Formula & Symmetry & Theory & Volume-specific absorption cross-section σ$_{abs}$/V of a small sphere in H₂O (400–700 nm) [μm²/μm³] & Volume-specific absorption cross-section σ$_{abs}$/V of a small sphere in H₂O (700–1350 nm) [μm²/μm³] \\
\hline
Hg$_{2}$Tl$_{6}$Sb & P$\bar{6}$2m, hexagonal & DFT-r2SCAN & 12 & 4.1 \\
Mg$_{3}$Pt$_{5}$ & Pbam, orthorhombic & DFT-r2SCAN & 16 & 3.8 \\
Fe$_{2}$NiAu & P4/mmm, tetragonal & DFT-r2SCAN & 16 & 5.1 \\
Y$_{3}$Ag$_{2}$Ga & P4/mmm, tetragonal & DFT-r2SCAN & 23 & 6.3 \\
TaIr2 & C2/m & DFT-r2SCAN & 7.4 & 3.5 \\
Ca5Pt2Sn & I4/mcm & DFT-r2SCAN & 24 & 8.2 \\
WFeCo$_{2}$ & Fm$\bar{3}$m, cubic & DFT-r2SCAN & 8.1 & 4.1 \\
CeTcAsN & P4/nmm, tetragonal & DFT-r2SCAN & 13 & 5.3 \\
Y$_{12}$Pd$_{5}$In & Immm, orthorhombic & DFT-r2SCAN & 23 & 5.2 \\
Ag$_{4}$Au$_{4}$Sb & I4/mmm, tetragonal & DFT-r2SCAN & 21 & 3.4 \\
Zr$_{8}$Pd$_{3}$In & P4/mmm, tetragonal & DFT-r2SCAN & 14 & 3.9 \\
NbVGaC & P6$_{3}$mc, hexagonal & DFT-r2SCAN & 10 & 5.8 \\
BaMg$_{2}$Al & Cmcm, orthorhombic & DFT-r2SCAN & 17 & 5.4 \\
Cu$_{3}$Au$_{4}$Ga & Pmma, orthorhombic & DFT-r2SCAN & 26 & 1.5 \\
La$_{4}$IrAsSe$_{2}$ & P2/m, monoclinic & r²SCAN+rVV10 & 8.0 & 7.4 \\
Zr3NiC & Cmcm & DFT-r2SCAN & 18 & 4.7 \\